Compound, System, Functional, Remark, Reaction energy of ligand uptake [eV]
"fluorinated α-Al2O3(0001), θ(F) = 10.2 nm⁻²", "reaction Al(C2H5)2* + F* + Zn(C2H5)2(g) → Al(C2H5)3* + ZnF(C2H5)(g) at a top Al atom (originally bonded to 3 F and 3 O), on a reconstructed surface, cell area 1.37 nm²", HSE06-D3(BJ)//r2SCAN+rVV10, "not checked against measurements; a state may be metastable; the starting site has a lower form; the surface has many rebuilt forms, and lower ones may exist", 1.07
amorphous HfO2 with 6.7 F per nm², "reaction Hf(CH3)3* + F* + CH4(g) → Hf(CH3)4* + HF(g) at a top Hf atom (originally bonded to 5 F and 1 O), 1.19 nm² cell", rev-vdW-DF2//r2SCAN+rVV10, "not checked against measurements; a state may be metastable; one patch of a glass that a learned potential made; the surface is metastable, as it has a lower form", 3.27
non-crystalline AlOF, "reaction AlBr* + F* + HBr(g) → AlBr2* + HF(g) at a top Al atom (originally bonded to 4 F and 2 O), on a reconstructed surface, cell area 1.39 nm²", r2SCAN+rVV10, not checked against measurements; a state may be metastable; one site of one small amorphous model, 0.54
β-ZrF4(100), "reaction Zr(CH3)2* + F* + Al(CH3)3(g) → Zr(CH3)3* + AlF(CH3)2(g) at a top Zr atom (originally bonded to 6 F), 1.54 nm² cell", ωB97M-V//r2SCAN+rVV10, not checked against measurements, 0.95
SnF4(001), "reaction Sn(acac)3* + F* + Hacac(g) → Sn(acac)4* + HF(g) at a top Sn atom (originally bonded to 6 F), cell area 1.65 nm²", r2SCAN+rVV10, "not checked against measurements; a state is an ion pair, not a neutral adsorbed molecule; a state may be metastable; crowded by its periodic images", 0.27
"alpha-AlF3 (01-12), 5-fold coordinated site", "reaction AlCl* + F* + SiCl4(g) → AlCl2* + SiFCl3(g) at a top Al atom (originally bonded to 5 F), cell area 1.92 nm²", HSE06-D3(BJ)//r2SCAN+rVV10, not checked against measurements; a state may be metastable, 0.01
fluorinated β-Ga2O3 (010) surface with an F coverage of 11.6 nm⁻², "reaction Ga* + F* + HBr(g) → GaBr* + HF(g) at a top Ga atom (originally bonded to 3 F and 2 O), cell area 1.37 nm²", r2SCAN+rVV10, "not checked against measurements; the surface is metastable, as it has a lower form", -0.59
fluorinated In2O3(111) surface of the bixbyite phase at a F coverage of 3.4 nm⁻², "reaction In* + F* + HBr(g) → InBr* + HF(g) at a top In atom (originally bonded to 3 O and 3 F), cell area 1.78 nm²", HSE06-D3(BJ)//r2SCAN+rVV10, not checked against measurements, -0.82
LaF3(0001), "reaction La* + F* + CH3OH(g) → La(OCH3)* + HF(g) at a top La atom (originally bonded to 9 F), 1.33 nm² cell", HSE06-D3(BJ)//r2SCAN+rVV10, not checked against measurements, 0.49
ScF3(100) at its fivefold site, "reaction Sc* + F* + HI(g) → ScI* + HF(g) at a top Sc atom (originally bonded to 5 F), 1.62 nm² cell", RPBE//r2SCAN+rVV10, not checked against measurements, 0.36
MgCl2(10-14), "reaction Mg* + en(g) → Mg(en)* (en = ethylenediamine) at a top Mg atom (originally bonded to 5 Cl), cell area 1.56 nm²", HSE06-D3(BJ)//r2SCAN+rVV10, not checked against measurements, -1.91
β-ZrF4(-111), "reaction Zr(CH3)3* + F* + CH4(g) → Zr(CH3)4* + HF(g) at a top Zr atom (originally bonded to 6 F), 1.80 nm² cell", RPBE//r2SCAN+rVV10, not checked against measurements, 2.53
fluorinated anatase TiO2(101) surface bearing 10.3 F per nm², "reaction Ti(acac)* + F* + Sn(acac)2(g) → Ti(acac)2* + SnF(acac)(g) at a top Ti atom (originally bonded to 4 O and 2 F), cell area 1.16 nm²", ωB97M-V//r2SCAN+rVV10, not checked against measurements; crowded by its periodic images, 0.07
"fluorinated m-ZrO2(-111), F areal density 18.0 × 10¹⁴ cm⁻²", "reaction Zr(OCH3)3* + F* + CH3OH(g) → Zr(OCH3)4* + HF(g) at a top Zr atom (originally bonded to already come out onto the surface, 6.4 Å from its site, and has 6 F), on a reconstructed surface, cell area 1.33 nm²", RPBE//r2SCAN+rVV10, "not checked against measurements; includes a rearrangement of the surface; the surface has many rebuilt forms, and lower ones may exist; the surface is metastable, as it has a lower form", -0.76
clean MgO(100), "reaction Mg(CH3COO)* + CH3COOH(g) → Mg(CH3COO)2* + H* (on O) at a top Mg atom (originally bonded to 5 O), cell area 1.41 nm²", r2SCAN+rVV10, not checked against measurements; a state may be metastable, -0.97
bare wurtzite ZnO(10-10), "reaction Zn* + iPrOH(g) → Zn(OiPr)* + H* (on O) at a top Zn atom (originally bonded to 3 O), 1.34 nm² cell", r2SCAN+rVV10, not checked against measurements, -1.49